Calculated properties

Task: estimate the HSE06 result for MnRu [Pm-3m] (remark: doubtful).
Answer: computed band gap 0.0 eV

Q: What does HSE06 give for KClF6 [R-3m]?
A: The computed band gap is 4.5 eV.

Q: What does HSE06+D3(BJ) give for C₁₂H₁₂Cl₄N₂Pt [P-1]?
A: The computed band gap is 2.0 eV.

Task: estimate the HSE06 result for Ba2CaMoO6 [I4/m].
Answer: computed band gap 3.6 eV

Task: estimate the LDA result for Ag6Ge2O7 [P21] (-2% uniaxial strain along [001]).
Answer: computed band gap 0.0 eV

Task: estimate the r2SCAN+SOC result for BaRh3Zn2 [P6/mmm] (-2.4% biaxial strain in the (0001) plane).
Answer: computed band gap 0.0 eV

Task: estimate the PBEsol result for PtAgF₆ [R-3] (initial space group R-3).
Answer: computed band gap 0.0 eV

Q: What does MS1 give for Ge₂HfZrO₆ [Pm]?
A: The computed band gap is 3.9 eV.